Computed values

[HSE06@PBE] cubic Hf₅SiN₈ in F-43m: computed direct band gap = 2.280 eV
[rVV10] monoclinic GeSiO₄ in P2₁: computed direct band gap = 3.953 eV